{"compound": "bare TiN(100)", "system": "surface Ti atom (bonded to 5 N, and to C of the adsorbate; 0.1 Å above the adsorbate-free surface's top heavy atom) beside intact adsorbed HCHO, coverage 0.86 per nm²", "method": "r²SCAN+rVV10", "shortest Ti–N bond [Å]": 2.12, "length of the longest titanium–nitrogen bond [Å]": 2.19, "titanium–carbon bond distance to the adsorbate [Å]": 2.24}